Relaxed structures from a DFT study of the aqueous cleavage of the Ge-Ge bond of Ge(GeH3)(OH)F-GeH3 (a cluster model of germanium) by HF; 3 further explicit waters

They can include metastable forms and fragments. Learned potentials proposed many of the starting structures.

The reactants' complex (2 F, 3 Ge, 14 H and 4 O atoms, singlet), relaxed in B3LYP-D4 in a continuum of water:
23
pbc="F F F"
O -0.284 -0.895 0.745
Ge 0.977 -0.655 -0.531
F 0.422 0.922 -1.316
Ge 3.127 -0.043 0.471
Ge 0.533 -2.358 -2.229
F -1.686 2.834 1.567
O -0.005 0.983 2.694
O -2.028 1.876 -0.595
O -2.852 -0.634 -0.101
H -0.179 -0.248 1.494
H 2.891 1.131 1.437
H 3.672 -1.263 1.231
H 4.095 0.367 -0.65
H 1.358 -2.032 -3.484
H 0.938 -3.728 -1.663
H -0.972 -2.326 -2.546
H -1.845 2.422 0.618
H -0.573 1.706 2.349
H 0.903 1.312 2.597
H -2.458 0.985 -0.458
H -1.134 1.646 -0.933
H -1.933 -0.841 0.211
H -2.969 -1.16 -0.907

The products' complex (2 F, 3 Ge, 14 H and 4 O atoms, singlet), relaxed in B3LYP-D4 in a continuum of water:
23
pbc="F F F"
O -0.208 -1.959 0.322
Ge 0.112 -1.732 -1.41
F 0.265 -3.415 -1.982
Ge -1.298 -0.32 -2.828
Ge 1.332 2.101 -0.459
F 1.848 -1.32 -1.437
O 1.579 -0.823 2.136
O -2.128 -0.333 1.218
O -0.387 0.954 2.888
H -0.967 -1.381 0.635
H -2.287 0.349 -1.87
H -1.976 -1.272 -3.818
H -0.35 0.673 -3.503
H 1.701 2.196 -1.949
H 1.035 3.509 0.087
H 0.088 1.217 -0.293
H 2.511 1.491 0.32
H 2.227 -0.309 1.63
H 1.038 -1.281 1.451
H -2.346 0.265 0.486
H -1.578 0.208 1.841
H 0.371 0.344 2.704
H -0.583 0.84 3.83

An intermediate (2 F, 3 Ge, 14 H and 4 O atoms, singlet), relaxed in B3LYP-D4 in a continuum of water:
23
pbc="F F F"
O -0.917 1.613 -1.082
Ge -0.856 -0.21 -1.374
F -0.604 0.109 -3.239
Ge -3.034 -1.297 -1.559
Ge 1.338 -1.217 -0.997
F -1.179 -0.337 0.712
O 0.918 2.646 0.572
O 0.366 0.788 2.229
O 2.467 -0.683 2.688
H -0.892 2.051 -1.949
H -2.986 -2.667 -0.856
H -4.096 -0.42 -0.866
H -3.432 -1.503 -3.034
H 1.216 -2.411 -0.031
H 1.941 -1.705 -2.329
H 2.286 -0.174 -0.372
H -0.299 0.265 1.617
H 0.627 3.528 0.851
H 0.242 2.337 -0.096
H 0.662 1.586 1.65
H 1.176 0.201 2.401
H 2.259 -1.468 3.221
H 2.795 -1.034 1.844

An intermediate (2 F, 3 Ge, 14 H and 4 O atoms, singlet), relaxed in B3LYP-D4 in a continuum of water:
23
pbc="F F F"
O 0.025 -1.806 0.9
Ge -0.222 -1.847 -0.868
F 1.41 -1.4 -1.472
Ge -2.031 -0.654 -2.013
Ge -1.617 1.356 1.636
F -0.113 -3.591 -1.197
O 2.341 -0.501 1.659
O 1.436 1.733 0.762
O 1.598 1.375 -1.798
H -0.641 -1.222 1.328
H -3.297 -1.021 -1.238
H -1.645 0.82 -1.906
H -2.009 -1.199 -3.443
H -2.202 1.81 3.044
H -2.932 1.645 0.793
H -1.929 -0.204 1.852
H 1.502 1.638 -0.254
H 1.562 -1.074 1.458
H 2.441 -0.526 2.624
H 0.412 1.695 1.015
H 1.842 0.875 1.16
H 1.639 0.401 -1.864
H 2.432 1.696 -2.176

An intermediate (2 F, 3 Ge, 14 H and 4 O atoms, singlet), relaxed in B3LYP-D4 in a continuum of water:
23
pbc="F F F"
O -1.505 1.134 -1.269
Ge -0.584 -1.042 -0.443
F 0.048 -2.499 0.542
Ge -2.432 -2.017 -1.713
Ge 1.557 -0.131 -1.214
F -1.238 -0.282 1.056
O 1.099 1.483 2.417
O -0.329 2.849 0.483
O 1.785 -1.223 2.306
H -1.197 1.364 -2.16
H -3.749 -1.562 -1.062
H -2.342 -1.499 -3.157
H -2.314 -3.55 -1.682
H 1.893 1.164 -0.465
H 2.646 -1.192 -0.982
H 1.403 0.15 -2.72
H 0.179 2.333 1.157
H 1.333 0.528 2.324
H 1.941 1.929 2.59
H -1.091 1.804 -0.663
H -0.985 3.349 0.992
H 2.673 -1.321 1.932
H 1.212 -1.77 1.731

An intermediate (2 F, 3 Ge, 14 H and 4 O atoms, singlet), relaxed in B3LYP-D4 in a continuum of water:
23
pbc="F F F"
O 0.361 0.984 1.756
Ge -0.678 -0.511 0.066
F -1.312 -1.684 -1.263
Ge -1.832 1.513 -0.681
Ge -1.017 -1.921 2.033
F 2.161 1.325 -1.481
O 1.028 -2.782 -2.186
O 1.074 -0.587 -0.539
O 1.336 3.133 0.393
H 1.136 0.554 2.149
H -2.031 2.477 0.498
H -3.195 1.081 -1.25
H -0.991 2.179 -1.783
H -1.526 -3.303 1.585
H -2.053 -1.248 2.948
H 0.325 -2.06 2.772
H 0.715 1.801 1.316
H 1.284 -3.624 -1.777
H 0.066 -2.704 -2.027
H 1.214 -1.381 -1.116
H 1.681 0.495 -1.086
H 0.595 3.652 0.045
H 1.659 2.611 -0.373
